| formula | symmetry | method | calculated bandgap energy [eV] |
|---|---|---|---|
| arsenic pentoxide | #15 | HSE06 hybrid DFT | 3.85 |